First-principles data

## CoNiAs2 (P-3m1), (01-11) surface
DFT (r2SCAN) results
work function: 4.90 eV

## Ca2Pd3Al (R-3m), neutral Ca vacancy
DFT (r2SCAN) results
total magnetic moment difference (cell with one vacancy minus perfect cell): 0.00 μB

## AsRhSb (P2_1/c)
r²SCAN+rVV10 results
density ρ: 8.48 g/cm^3
energy above the lowest-energy combination of other phases: -25 meV atom⁻¹
energy of cohesion: 4.44 eV atom⁻¹
measured: density 8.55 g/cm³ (arsenopyrite, 298 K)

## wurtzite ZnO (P63mc)
an optimally tuned hybrid (PBE-based, with a spin-orbit correction) results
computed direct–fundamental bandgap difference (optimally tuned hybrid functional): 0.00 eV

## Ca8La8Co7RhNb8O48 (P1)
r²SCAN+U results
B0: 158 GPa

## Rh2Si(001) (Pnma)
DFT (r2SCAN) results
work function: 4.65 eV

## Ba5Y8Zn4O21 (I4/m)
r²SCAN+rVV10 results
B0: 136 GPa

## GeO5Sn3 (P2_1), substitutional Zn on the Ge site (Zn_Ge)
the study of a defect (r²SCAN, against HSE06's band edges, with one trapped carrier's self-interaction removed) results
E_form (mid-gap Fermi level, growth conditions favoring the defect): 0.09 eV

## PdPt31S32(010) (Immm)
DFT (r2SCAN) results
VBM depth below vacuum: 5.84 eV

## AuCdSb(331) (F-43m)
DFT (r2SCAN) results
γ_surf: 0.54 J m⁻²

## NaSe2Tb (I4_1/amd)
DFT (r2SCAN) results
interband spacing to the next-higher band at the electron band edge: 1.15 eV
minimum VB1–VB2 splitting over states near the VBM: 0.00 eV
mh* along the lightest direction: 0.48 m0
largest principal effective mass of holes: 1.05 m0
abs(Ev↑ − Ev↓): 0.00 eV
vertical energy spacing from the valence band edge to the next band below: 0.06 eV

## TaMoB (Cmcm)
DFT (r2SCAN) results
enthalpy of formation: -0.60 eV atom⁻¹